DFT results

Compound & Space group & Case & Method & Remark & Binding energy (of the most stable configuration found, positive if they attract) [eV] \\
\hline
Cu & Fm$\bar{3}$m, no. 225 & substitutional-interstitial Mn-N pair (Mn on the Cu site), supercell with 108 lattice sites & PBEsol on rescaled r²SCAN geometries & not checked against measurements & 0.801 \\